Computed values

r2SCAN gives Sr2Pd (R-3m) a total magnetic moment per atom of 0.0 μ_B/atom.
r2SCAN+rVV10 predicts that Rb2C2 (rubidium acetylide) (P-62m) has a total magnetic moment per atom of 0.0 μ_B/atom.
HSE06 predicts that GdIrH6 (F-43m) has a total magnetic moment per atom of 0.9 μ_B/atom.
r2SCAN gives ScMg4 (R-3m) a total magnetic moment per atom of 0.0 μ_B/atom.